Zn_Si close to the interface of the a-SiO2/a-InGaZnO4 heterostructure, model no. 2, 5.7 Å from interface 2 in a-SiO2, coordinated by 4 O by HISS (remark: one site in one model; involves a charge at which the stack's own anions bond to each other; not converged with the cell's size; the same calculation in HSE06 missed its lab check) -> Fermi level above the amorphous InGaZnO4 VBM at which charge states 0 and -1 have equal formation energy 2.62 eV
substitutional nitrogen (N_O) near the interface in an amorphous Al2O3-on-InGaZnO4 stack, both layers amorphous, a-InGaZnO4 side of interface 1, d = 6.5 Å by HSE06 (remark: one site in one model; a metastable level; the glass itself may hold the carrier; includes a wider rearrangement of the stack; a lower state of another sort isn't counted; an unsure charge correction; its depth differs with its charge; this method missed its lab check) -> Fermi level above the amorphous InGaZnO4 VBM at which charge states +6 and +5 have equal formation energy 0.39 eV, Fermi level above the amorphous InGaZnO4 VBM at which charge states +5 and +4 have equal formation energy 2.18 eV
substitutional carbon (C_O) near the interface in an amorphous HfO2-on-InGaZnO4 stack, both layers amorphous, a-InGaZnO4 side of interface 1, d = 3.1 Å by HSE06 (remark: one site in one model; a metastable level; the glass itself may hold the carrier; includes a wider rearrangement of the stack; its depth differs with its charge; this method missed its lab check) -> Fermi level above the amorphous InGaZnO4 VBM at which charge states +3 and +2 have equal formation energy 2.60 eV